First-principles data

Crystal & Symmetry & Method & Remark & Energy of mixing ΔE$_{mix}$ (reference states: Cu$_{2}$ZrTe$_{3}$ and Cu$_{2}$ZrS$_{3}$, both in space group C2/m) [meV atom⁻¹] \\
\hline
ZrCu$_{2}$TeS$_{2}$ & #12 & r2SCAN-L & doubtful: it includes the strain energy of another functional's geometry & 25.08 \\
Zr$_{2}$Cu$_{4}$Te$_{5}$S & #8 & DFT (r2SCAN) & - & -2.035 \\